First-principles data

Task: estimate the DFT (r2SCAN) result for In2O3 (Ia-3) at a substitutional Se doping level of 1.9×10²¹/cm³ (6.25% of In positions) (neutral dopants periodically arranged on sites of symmetry 1 with 6-fold oxygen coordination, undoped lattice constants from r2SCAN, SOC omitted) (remark: the same calculation in HSE06 missed its lab check; another form is close in energy, and other methods may prefer it).
Answer: calculated electron-induced band gap change in the pristine host (jellium model, equal carrier density) -0.041 eV, shift of the absorption edge to higher energy in the dopant-free host with the same number of extra electrons in jellium 1.685 eV, optical effective mass of the undoped host with the same number of electrons added in a jellium background 0.462 m_e and unscreened ωp of the jellium-compensated pristine host at equal electron concentration 2.39 eV

Task: estimate the DFT (r2SCAN) result for cubic SrTiO3 (Pm-3m) doped with Sb on 12.5% of the Ti sites (2.1×10²¹ cm⁻³) (periodically repeated neutral dopants, lattice constants fixed at the undoped r2SCAN values, no SOC) (remark: the same calculation in HSE06 missed its lab check; forms that distort the whole host were lower).
Answer: calculated electron-induced band gap change in the pristine host (jellium model, equal carrier density) 0.177 eV, optical effective mass of the undoped host with the same number of electrons added in a jellium background 0.790 m_e and unscreened ωp of the jellium-compensated pristine host at equal electron concentration 1.91 eV